Computed values

amorphous InGaZnO₄ generated with a cooling rate of 270 K/ps, Zn atom (bonded to 5 O; to 4 O without the defect; 3.71 Å from the defect) at interstitial H (charge -1; as a hydroxyl; nearest metals Ga at 2.5 Å, In at 2.7 Å, Zn at 3.0 Å, In at 3.4 Å and In at 3.5 Å) by HSE06 on r²SCAN geometries (remark: such values missed their lab check; a learned potential made the glass; it may ionize in a larger cell; metals trap two of the electrons, and in HSE06 such forms are almost never as stable as charge +1) → quadrupole coupling C_Q of ⁶⁷Zn 23.4 MHz